Pb4SeTe3 in #123 by HSE06 -> calculated min. direct gap 0.774 eV
BaSrAg2S2Se in #8, at 1 GPa by PBEsol -> calculated min. direct gap 1.052 eV